Q: What does ωB97M-V//ωB97X-D3(BJ) give for the gas-phase dissociation YEtCl2⁻ (rearranged) → YCl2⁻ + C2H5 (remark: not checked against measurements)?
A: The D(0 K) is 2.21 eV.